First-principles data

[r2SCAN molecular dynamics] single WS2 sheet, one impact of a neutral 15 eV Ar atom, 0° (normal) incidence, 0.49 Å from S at the surface top and 1.42 Å from W 1.6 Å below the top, 0 K, depth below the topmost host atom, negative for positions above it (remark: one trajectory, not a mean): projectile kinetic energy E_k at time 69 fs = 3.00 eV, projectile kinetic energy E_k at time 83.9 fs = 5.20 eV, projectile kinetic energy E_k at time 96.5 fs = 5.77 eV, projectile kinetic energy E_k at time 108.7 fs = 5.88 eV, projectile kinetic energy E_k at time 120.9 fs = 5.89 eV
[LC-ωPBE-D3(BJ)/SMD//B3LYP-D4 with no outer waters] aqueous redox couple [Sn(C6H4O2)(OH)4]²⁻/[Sn(C6H4O2)(OH)2]²⁻, written as [Sn(C6H4O2)(OH)4]²⁻ + 2 H⁺ + 2 e⁻ ⇌ [Sn(C6H4O2)(OH)2]²⁻ + 2 H2O, ligand, in any protonation state: catecholate (remark: the same calculation in ωB97M-V/SMD missed its lab check; the method's mean absolute error on like measurements is 0.44 V): standard reduction potential vs. SHE = -0.22 V
[PBEsol on HSE06 geometries] cubic In2O3, molybdenum-nitrogen pair (Mo_In–N_O), charge +1, spin 1/2, on the In site with 6 O at a mean 2.19 Å, about C1 symmetry, nucleus: In with 6 O at 2.12 to 2.27 Å, 3.37 Å from the atom with the most spin (remark: not a gapped ground state in this method; the isotropic part lacks core polarization): isotropic part of the ¹¹⁵In hyperfine interaction = 312 MHz, ¹¹⁵In dipolar hyperfine coupling T (A∥ = A_iso + 2T) = 3.84 MHz
[r2SCAN+rVV10] Bi_3 cluster on the clean wurtzite ZnO(10-10) surface, lowest in energy among the heaped or upright isomers: shortest intracluster Bi–Bi distance = 2.86 angstrom, shortest distance to a surface O atom = 2.18 angstrom, cluster net charge from Bader analysis = 0.49 e, cluster-projected net spin moment, Hirshfeld scheme = 0.8 μB, cluster–support adhesion energy, E_adh (gas-phase cluster fixed in the adsorbed geometry as reference, positive for binding) = 2.60 eV
[RPBE on r2SCAN geometries] VN (space group P-6m2, no. 187), aluminum diffusion by exchange with a vacancy, Al on an N site next to an N vacancy, the lowest-energy complex having Al shifted to V's site, μ limits set by elemental references or spontaneous vacancies, other phases excluded (remark: the same calculation in r2SCAN missed its lab check; a structure wasn't relaxed in its final electronic state; an upper bound; diffusion in real samples may be far faster): V-rich activation energy for diffusion via equilibrium vacancies = 3.16 eV, N-rich activation energy for diffusion via equilibrium vacancies = 5.10 eV
[harmonic transition-state theory on r2SCAN+rVV10//rev-vdW-DF2] surface reaction ZnCl2_ads → ZnCl_ads + Cl_ads on Ru(0001) with 15.7 × 10¹⁴ cm⁻² of preadsorbed Zn, supercell area of 1.02 nm² (remark: the same calculation in rev-vdW-DF2 missed its lab check on clean surfaces' barriers): lg(k_fwd/s⁻¹) at 200 °C = 12.0, lg(k_fwd/s⁻¹) at 300 °C = 12.1, lg(k_fwd/s⁻¹) at 400 °C = 12.1, base-10 logarithm of the per-site reverse rate constant in s⁻¹ at 300 °C and unit coverages = 10.2, reactive sticking coefficient at 300 °C (log10) = 0.0
[DD-PBE0 on HSE06 geometries] monoclinic HfO2 (space group P2_1/c, no. 14), sulfur-tin pair (S_O–Sn_Hf), charge -1, spin 1/2, on the O site with 3 Hf at a mean 2.08 Å, about C1 symmetry, nucleus: O with 3 Hf at 2.09 to 2.24 Å and 1 Sn at 2.13 Å, 2.13 Å from the atom with the most spin (remark: this charge is never the stable one): ¹⁷O Fermi contact term = -86.0 MHz, axial component of the ¹⁷O hyperfine tensor, (A∥ − A_iso)/2 = -9.01 MHz, ¹⁷O quadrupole coupling constant = -1.99 MHz, spin density integrated over the atom's Voronoi cell = 0.070 electrons
[GGA-PBEsol] adsorbate-free W(110), band of the symmetric W-N stretch of N bonded to two C and two W (mixed with the motion of the slab's own bonds; one mode per cell) at the reacting site after the step SiMe3(NMe2) → SiMe3* + NMe2*, 1.1 nm² surface cell (remark: not checked against measurements; the product may have lower forms): surface-normal component of the infrared intensity per cell = 0.9 km/mol
[HSE] O vacancy with added F near the interface of SiO2 on the polar faces of GaN, SiO2/GaN interface #1 (Ga-polar, (0001)), 1.2 Å on the amorphous SiO2 side (remark: one site in one model): net spin moment of the cell at charge 0 = 1 μB, shortest interatomic distance from the F atom to a bonded neighbour, Si, charge state 0 = 1.670 angstrom, IAO partial charge on F (charge state 0) = -0.49 e, maximum on-site spin moment from Hirshfeld partitioning, on Ga, charge state 0 = 0.51 μB
[HSE06 on r2SCAN geometries] amorphous In-Ga oxide (In:Ga = 1:2), O atom (bonded to 1 In and 2 Ga; 3.24 Å from the defect) at an O vacancy (charge 0; the missing O was bonded to 1 In and 2 Ga; nearest metals Ga at 1.5 Å, In at 1.9 Å, Ga at 2.4 Å, In at 3.2 Å and Ga at 3.6 Å) (remark: such values missed their lab check; a learned potential made the glass): C_Q(¹⁷O) = 5.18 MHz
[r2SCAN+rVV10] short-circuited Rh(110)/ZrO2(100)/Rh(110) capacitor with a tetragonal (P42/nmc) film, 8 cation planes, film clamped to the polar phase's lattice, pseudocubic indices, fourfold axis in-plane along the polar phase's long axis, fcc Rh strained to the film, abrupt single-domain model (remark: not checked against measurements): normal component of the zero-field polarization for the geometry of the film's central layers, measured from centrosymmetric cubic fluorite = 0.2 μC/cm2, electric displacement D at the film center = 0.2 μC/cm2, mid-film strain along the film normal, referenced to bulk with identical in-plane lattice constants = 0.2 %
[HSE06 on r2SCAN geometries] non-crystalline Ga-Zn oxide of metal composition Ga:Zn = 1:2, O atom (bonded to 2 Ga and 2 Zn; 3.36 Å from the defect) at an O vacancy (charge 0; the missing O was bonded to 2 Ga and 1 Zn; nearest metals Zn at 1.5 Å, Ga at 1.9 Å, Ga at 2.4 Å, Zn at 3.2 Å and Zn at 3.4 Å) (remark: such values missed their lab check; a learned potential made the glass; the sign means little, as η is near 1): C_Q(¹⁷O) = 2.32 MHz
[HSE06 ΔSCF on r2SCAN geometries] amorphous In-Ga-Zn oxide (In:Ga:Zn = 1:2:1), Zn atom (neighbours O at 1.91, 1.94, 2.05 and 2.32 Å; nearest metal Ga at 3.00 Å; 2.55 Å from the defect) at an O vacancy (charge +2; the missing O was bonded to 1 In, 1 Ga and 1 Zn; nearest metals Zn at 2.5 Å, In at 2.8 Å, Ga at 2.9 Å, Ga at 3.2 Å and Zn at 3.3 Å) (remark: not checked against measurements; a learned potential made the glass; without the cell's charged background, about 0.2 eV higher per unit of positive charge): ΔBE(Zn 2p) relative to the Zn mean in the defect-free film = 0.59 eV
[r2SCAN+rVV10] Hf2Si2O5N2 in the amorphous state, one Ar atom, at one cell's bottleneck, in a ring of 1 Hf, 5 Si, 4 N and 2 O atoms, centred 2.06 Å from the nearest atom of the undisturbed glass, closest contact Ar to O 2.43 Å, at the transition state (remark: a learned potential made the glass): QTAIM charge of Ar = -0.04 e, largest atomic displacement u_max (glass atoms only) = 0.38 angstrom, strain energy of the glass network = 1.06 eV
[HSE06 at r2SCAN's lattice] wurtzite AlN (space group P6_3mc, no. 186), boron-oxygen pair (B_Al–O_N), charge -1, C1 but nearly Cs symmetry, local vibrational mode: the only one, in a phonon gap (remark: its lab check passed, but had no case like this): harm. freq. = 611 1/cm
[r²SCAN] BaSnO3 (space group Pm-3m, no. 221), cubic perovskite, uniaxial tension along [100], lateral stresses relaxed (remark: past the first instability in r2SCAN): minimum phonon frequency over q-points commensurate with a small supercell at a tensile strain of 7.5% (excluding acoustic modes at Γ, imaginary given as negative) = -2.24 THz, minimum phonon frequency over q-points commensurate with a small supercell at a tensile strain of 10% (excluding acoustic modes at Γ, imaginary given as negative) = -4.02 THz, minimum phonon frequency over q-points commensurate with a small supercell at a tensile strain of 17.5% (excluding acoustic modes at Γ, imaginary given as negative) = -8.08 THz
[PBEsol ΔSCF on r2SCAN+rVV10 geometries] (OH + H)/Si(100)-(2×1) (one pair per dimer, all OH on one side of the row), Si atom (in Cl4Si2; bonded to Cl and Si, and to 2 O of the surface) of the adsorbed product of the step O-H* + O-Si(SiCl3)Cl2* → (O)2Si(SiCl3)Cl* + HCl (earlier: Si2Cl6 binds at O-H and loses Cl as HCl; SiCl3 = trichlorosilyl), surface coverage 0.85 nm⁻² (remark: not checked against measurements; the surface is metastable, as it has a lower form; the product may have lower forms): chemical shift ΔE_b of the silicon 2p3/2 binding energy relative to silicon bonded to 3 chlorine atoms and to silicon in Si2Cl6 vapour = -2.40 eV
[RPBE//rev-vdW-DF2] reaction Ru(C6H6)(chd)* → Ru(cyclo[CH2CHCHCHCHCH])(C6H6)* + H* on Al-terminated RuAl(100) precovered with 1.9 CH3CH(CH2)CH3 per nm², 1.61 nm² cell, chd: 1,3-cyclohexadiene (remark: it binds differently on the clean surface): difference in gas-referenced transition-state energy between the covered and clean surfaces (covered − clean) = 0.59 eV
[rev-vdW-DF2] the reaction CH3CH2CH2CH3* → CH3CH2CH2CH2* + H* on Rh(100) (remark: not checked against measurements): reaction energy for separately adsorbed reactants and products = -0.04 eV
[ωB97X-D3(BJ)] gas-phase reaction WF6 + SiCl(OSiH3)3 → WClF5 + SiF(OSiH3)3, second reactant: a molecular model of a chloride; surface modeled: silica: ΔS_rxn at 298 K and 1 bar = 5.3 J/(mol K)
[PBEsol ΔSCF on r2SCAN+rVV10 geometries] low-cristobalite SiO2 (101) facet terminated by single silanols at 4.9/nm², N atom (in H5N2Si; bonded to 2 H and N; accepting an H bond from O, donating an H bond to O) of the adsorbed product of the step O-SiH3* + N2H4 → O-SiH2(NHNH2)* + H2 (earlier: SiH3(NiPr2) binds at O-H and loses NiPr2 as HNiPr2), surface coverage 0.61 nm⁻² (remark: not checked against measurements; the product may have lower forms): chemical shift ΔE_b of the nitrogen 1s binding energy relative to nitrogen bonded to 2 hydrogen atoms and to nitrogen in N2H4 vapour = 0.29 eV
[RPBE on r2SCAN geometries] ScAl (space group Pm-3m, no. 221), Pd dissolved, chemical-potential range limited by precipitation of the pure elements or by vacancies forming spontaneously, without other compounds as competing phases (remark: the same calculation in r2SCAN missed its lab check; this route is in doubt): activation energy for Al-vacancy-mediated diffusion at equilibrium under Sc-rich conditions, referenced to the most stable site = 2.66 eV, activation energy for Al-vacancy-mediated diffusion at equilibrium under Al-rich conditions, referenced to the most stable site = 4.26 eV
[r2SCAN+rVV10 with HSE06 band edges] 2H-MoSe2 (space group P6_3/mmc, no. 194), palladium on the molybdenum site (Pd_Mo) (remark: a charge may not be stable): lowest stable charge state = -2 e
[HSE06 on r2SCAN geometries] amorphous In-Ga-Zn-O (In:Ga:Zn = 2:3:1), O atom (bonded to 1 In and 2 Ga; 3.14 Å from the defect) at an O vacancy (charge +2; the missing O was bonded to 1 In, 2 Ga and 1 Zn; nearest metals In at 2.0 Å, Ga at 2.0 Å, Zn at 2.2 Å, Ga at 2.4 Å and Ga at 3.4 Å) (remark: such values missed their lab check; a learned potential made the glass; includes a lasting rearrangement of the glass): C_Q(¹⁷O) = 6.14 MHz